Computed values

When the AlGaAs2 (001)–ErPt2 interface is calculated with r2SCAN, the specific interfacial energy is 0.51 J m-2.